gaseous RuBr(CO)3, name: bromotricarbonylruthenium
functional: ωB97X-D3(BJ)
widest C–Ru–C angle: 174 deg